DFT results

r²SCAN predicts that Hf<sub>3</sub>Pt<sub>12</sub>In in P4/mmm, #123 has a formation energy of -1.01 eV/atom. r²SCAN predicts that Cu<sub>3</sub>Ge in I4/mmm, #139 has a net magnetic moment of 0.00 μB/atom.